Calculated properties

## β-Si3N4, N vacancy complexed with a H interstitial, charge -1, spin 1/2, on the N site with 3 Si at a mean 1.74 Å, about C1 symmetry, nucleus: N with 3 Si at 1.73 to 1.77 Å, 1.77 Å from the atom with the most spin
r²SCAN on HSE06 geometries results
remark: this charge is never the stable one
e²Qq/h (¹⁴N): -2.15 MHz
integrated spin magnetization in the atom's Voronoi volume: 0.065 electrons

## sinoite (Si2N2O), N antisite on the O site complexed with the O vacancy, charge 0, spin 1/2, about Cs symmetry, nucleus: N with 3 Si at 1.72 to 1.75 Å, 2.62 Å from the atom with the most spin, mean of 2 alike
r²SCAN on HSE06 geometries results
e²Qq/h (¹⁴N): -1.77 MHz
integrated spin magnetization in the atom's Voronoi volume: 0.065 electrons